Q: What does linear response in r²SCAN give for Li₂PdH₃ (Immm) (spin-orbit: if heavy)?
A: The electron-phonon interaction constant λ is 0.80.

Q: What does linear response in r²SCAN give for AlB2 (P6/mmm) (spin-orbit: if heavy)?
A: The electron-phonon interaction constant λ is 0.48.

Q: What does linear response in r²SCAN give for beta-Nb2C (P-31m)?
A: The electron-phonon interaction constant λ is 0.33.

Task: estimate the linear response in r²SCAN result for TiNb₂C₃ (Immm) (spin-orbit: if heavy).
Answer: electron-phonon interaction constant λ 0.65

Q: What does linear response in PBEsol give for Ca2YTe3 (P4/nmm)?
A: The electron-phonon interaction constant λ is 0.45.

Q: What does linear response in r²SCAN give for BaAu₂Ge₂ (I4/mmm)?
A: The electron-phonon interaction constant λ is 0.76.

Q: What does linear response in PBEsol give for PaSn₄ (P4/mmm)?
A: The electron-phonon interaction constant λ is 0.33.

Q: What does linear response in r²SCAN give for Y₄Be₄Al₃Si (P6̄m2) (spin-orbit: if heavy)?
A: The electron-phonon interaction constant λ is 0.79.

Q: What does linear response in r²SCAN give for ScB₁₂ (scandium dodecaboride) (I4̄2m) (spin-orbit: if heavy)?
A: The electron-phonon interaction constant λ is 0.51.

Task: estimate the linear response in r²SCAN result for Zr₆PtPb₂ (P6̄2m).
Answer: electron-phonon interaction constant λ 0.54

Q: What does linear response in PBEsol give for Sn₃As₂Te (P3̄m1)?
A: The electron-phonon interaction constant λ is 0.74.

Task: estimate the linear response in r²SCAN result for Zr₅NbN₆ (C2/m).
Answer: electron-phonon interaction constant λ 1.25

Task: estimate the linear response in r²SCAN result for NbPtGe (Pnma).
Answer: electron-phonon interaction constant λ 1.08

Task: estimate the linear response in r²SCAN result for CaY3C6 (R3c) (spin-orbit: if heavy).
Answer: electron-phonon interaction constant λ 1.75

Q: What does linear response in r²SCAN give for NaSc₂O₃ (P3̄m1) (spin-orbit: if heavy)?
A: The electron-phonon interaction constant λ is 0.88.

Task: estimate the linear response in r²SCAN result for V₆RhGa (Pm3̄) (spin-orbit: if heavy).
Answer: electron-phonon interaction constant λ 0.72

Q: What does linear response in r²SCAN give for V₂Cr₂SiB₆ (Cmmm)?
A: The electron-phonon interaction constant λ is 0.25.

Task: estimate the linear response in r²SCAN result for Sr₂AgO₃ (Immm) (spin-orbit: if heavy).
Answer: electron-phonon interaction constant λ 0.20

Q: What does linear response in r²SCAN give for MgAgB (P3̄m1) (spin-orbit: if heavy)?
A: The electron-phonon interaction constant λ is 0.37.

Q: What does linear response in r²SCAN give for Cu₇Be₆ (I4/mmm)?
A: The electron-phonon interaction constant λ is 0.31.

Q: What does linear response in r²SCAN give for PmPt₂B₂C (P4/mmm)?
A: The electron-phonon interaction constant λ is 0.91.

Q: What does linear response in PBEsol give for Pd₂PbBi₄ (I4/mmm)?
A: The electron-phonon interaction constant λ is 0.95.

Task: estimate the linear response in r²SCAN result for ScZr₂N₃ (Immm).
Answer: electron-phonon interaction constant λ 0.51

Task: estimate the linear response in r²SCAN result for GaAl3 (R-3m) (spin-orbit: if heavy).
Answer: electron-phonon interaction constant λ 0.54